First-principles data

crystal & space group & system & lab value & functional & remark & result \\
\hline
RuCuCaSi2 & I-4m2, tetragonal & - & - & PBEsol & - & lowest optical phonon at the zone centre (negative if imaginary) 160.5 cm⁻¹ \\
TiCdLiNaO4 & I-4, tetragonal & - & - & CHGNet 0.3.0 (machine-learned potential) & - & volume 14.0 Å³ per atom \\
CaBaOSe & P6_3mc, hexagonal & - & - & HSE06 & - & computed smallest direct gap 3.923 eV; hole mass (harmonic mean over directions) 1.308 m_e; shear modulus (Hill average) 18.91 GPa; Young's modulus (Hill average) 49.84 GPa; elastic constant C11 67.87 GPa; elastic constant C12 34.02 GPa \\
Nb2TiSrO8 & C2/m, monoclinic & with the lattice vectors of SrGeNb2O8 & - & r2SCAN & without LO-TO splitting & highest zone-center phonon 917 cm⁻¹ \\
BiYRb2Te4 & P2/m, monoclinic & - & - & v2-sregTM & doubtful & electron effective mass 0.25 electron masses \\
SrTiO3 & R-3 & +1.5% biaxial strain in the (10-10) plane & - & PET-OMAD-S+D3(BJ) (machine-learned potential) & - & energy relative to the unstrained cell 3.560 meV/atom; mean in-plane stress, positive in tension 2.947 GPa \\
ordered Cd0.5Zn0.5S0.75Se0.25 & Cmm2, orthorhombic & +3.6% [010] uniaxial strain & - & LDA & - & energy relative to the unstrained cell 5.995 meV/atom; uniaxial stress, positive in tension 2.380 GPa \\
GaNb2C & R3m, rhombohedral & - & - & HSE06 & - & lowest optical phonon at the zone centre (negative if imaginary) 114.0 cm⁻¹ \\
Ca2ZnO2I2 & C2/m & - & - & PET-MAD-S 1.6 (machine-learned potential) & - & lowest optical phonon at the zone centre (negative if imaginary) 57.74 cm⁻¹ \\
B3N2As & P3m1 & at 6 GPa & - & r2SCAN & - & resistivity times mean free path, ρλ (along c) 45.95 10⁻¹⁶ Ω m² \\
Pd3Si2 & R-3m, rhombohedral & biaxial ε_∥ = +1.2%, (0001) plane & - & HSE06 & - & volume 14.6 Å³ per atom \\
AgTi4SiN2 & P-6m2, hexagonal & - & - & r2SCAN & - & formation energy -1.17 eV per atom \\
In6ZrMg & P4/mmm, tetragonal & - & - & PBEsol & - & formation energy -0.14 eV per atom \\
AlInGaBSb4 & Pm & - & - & LAK & doubtful: it includes the strain energy of another functional's geometry & formation energy 0.01 eV per atom \\
ordered In0.5Ga0.5S0.5Te0.5 & P-3m1, trigonal & biaxial ε_∥ = -1.5%, (0001) plane & - & HSE06+D3(BJ) & - & computed band gap 0.38 eV \\
cubic ZnTe & - & P = 2 GPa & ZnTe (F-43m) at ambient pressure: band gap = 2.26 eV (bulk) & HSE06 & - & computed smallest direct gap 2.429 eV \\